We ran HSE06 hybrid DFT on TiMo11 in C2/m, #12 and found that its average DOS within approximately ±0.4 eV of the Fermi level is 0.430 states/eV per atom. We ran HSE12 on a nanosheet of Nb2Mo2O11 in R-3m, #166 (1 layer thick) (remark: doubtful) and found that its hole effective mass (harmonic mean over directions) is 1.395 m0. We ran MS0 on a substitutional Li impurity at the Mg site (LiMg) in SrCa3Mg in Pm-3m, #221 (1/6 substitution) (remark: doubtful: it includes the strain energy of another functional's geometry) and found that its substitution energy is 0.2 eV. When a neutral vacant Sr site (VSr) in SrAl2As2 in R-3m, #166 (pure-element reservoirs, 35-atom supercell) is calculated with HSE06 hybrid DFT (remark: doubtful: it includes the strain energy of another functional's geometry), the formation energy is 3.4 eV. When a substitutional Ag impurity at the Ni site (AgNi) (9-fold site) in Mg3TiNi4 in P4/mmm, #123 (1/16 substitution) is calculated with MACE-MPA-0 (machine-learned potential), the substitution energy is 0.8 eV. We ran DFT (PBEsol) on the ordered Cd0.6Zn0.4S(100) surface in C2, #5 (slab thickness = 13.4 Å) and found that its ionization potential is 6.0 eV. When Ta2Fe3Sn in P63/mmc is calculated with r2SCAN meta-GGA, the unit cell dimension a is 4.960 Å and the c-axis length is 8.363 Å. When a neutral vacant Si site (VSi) (4-fold site) in HfTiNi2Si2 in R3m, #160 (pure-element reservoirs, 24-atom supercell) is calculated with SevenNet-l3i5 (machine-learned potential), the formation energy is 3.3 eV. When TeP2O6F2 in P-3, #147 is calculated with HSE06+D3, the computed smallest direct gap is 5.138 eV. We ran vdW-DF2 on the CuIrS2(010) surface in P21/m, #11 (slab thickness = 12.5 Å) (remark: doubtful: it includes the strain energy of another functional's geometry) and found that its E_surf is 0.9 J/m². We ran vdW-DF3-opt2 on a substitutional Pb impurity at the Al site (PbAl) in Al2C in P63/mmc, #194 (1/36 substitution) and found that its average DOS within approximately ±0.4 eV of the Fermi level is 0.121 states/eV per atom. When the YScAgZn(110) surface in F-43m, #216 (slab thickness = 9.8 Å) is calculated with PET-OMAD-S (machine-learned potential), the E_surf is 1.1 J/m². We ran r2SCAN meta-GGA on Na4LiSbO5 in Cm, #8 and found that its average volume per atom is 13 Å³ per atom. We ran r2SCAN meta-GGA on neutral C in an interstitial position (C_i) in Sc3O in P63/mcm, #193 (24-atom simulation cell) and found that its max. displacement of host atoms is 0.071 Å. We ran HISS on a sheet of In6TeS2Se3 in Cm (1 layer) (remark: doubtful) and found that its electron affinity is 4.0 eV. When a substitutional Zr impurity at the W site (ZrW) (next to 9 Al and 3 Cu) in W2AgCuAl8 in P312, #149 (1/6 substitution) is calculated with HSE06 hybrid DFT, the substitution energy is -0.6 eV.